DFT results

Crystal & System & Theory & Remark & Result \\
\hline
oxygen vacancy near the a-SiO$_{2}$/β-Ga$_{2}$O$_{3}$(010) interface & 0.8 Å into the β-Ga2O3 from interface 1, at a site bonded to 2 Ga + 1 Si & HISS & one site in one model; a metastable level in HSE06; the same calculation in HSE06 missed its lab check & thermodynamic transition level ε(+1/0) relative to the β-Ga$_{2}$O$_{3}$ VBM 3.43 eV \\
an O vacancy with added S near the interface of amorphous Al2O3 on β-Ga2O3(-201) & 1.1 Å into the amorphous Al2O3 from interface 1 & TASK & one site in one model; one charge is only metastable; the glass itself may hold the carrier; the passivant doesn't stay bonded at the defect; includes a wider rearrangement of the stack; the same calculation in HSE06 missed its lab check & thermodynamic transition level ε(+5/+4) relative to the β-Ga$_{2}$O$_{3}$ VBM 0.22 eV \\